Calculated properties

PBE+D3(BJ) predicts that MoVS4 (space group P-6m2) has a lattice parameter a of 3.147 angstrom, a unit cell dimension c of 11.82 angstrom, a density ρ of 4.505 g/cm^3 and an average distance from each atom to its closest neighbor of 2.372 angstrom.

EAM (force field) predicts that CuCo (space group C2/m) has a V/N of 11.5 A^3/atom.

rev-vdW-DF2 gives Al3NiW (space group I4mm) (pressurized to 2.5 GPa) a D(E) averaged from about 0.2 eV below to about 0.2 eV above EF of 0.627 states/eV per atom.

Tersoff (force field) gives ordered Si0.5Ge0.5 (space group Pmma) (+1.2% [001] uniaxial strain) a lowest optical phonon frequency at Γ (imaginary shown as negative) of 181.6 1/cm.

PW91 gives CdHgSn2S4 (space group P3m1) (remark: doubtful: it relaxed to a cell whose proportions differ from the given one's by over 8%) a heat of formation of -0.26 eV/atom.

PET-OMAD-S (machine-learned potential) gives B2 tin telluride a bulk modulus K of 48 GPa. Experiment gives SnTe (cubic, Fm-3m) a bulk modulus of 43.3 GPa (single crystal, 250 K, from single-crystal elastic constants).

DFT (PBEsol) predicts that Ba2TiSnO6 (space group P4/mmm) (at 4 GPa) has a CBM effective mass of 0.40 mₑ.

GW (G0W0@PBE) predicts that lithium bismuthide (space group P63/mmc) (-0.8% [0001] uniaxial strain) has a theoretical VBM–CBM gap of 0.85 eV. Experimentally, unstrained Li3Bi (Fm-3m) has a band gap of 0.7 eV (thermal gap).